Task: estimate the r2SCAN+rVV10, harmonic result for cubic PtSnTh (space group F-43m, cubic) (element: Pt).
Answer: root-mean-square displacement of Pt along one axis at 298 K by r2SCAN 0.087 Å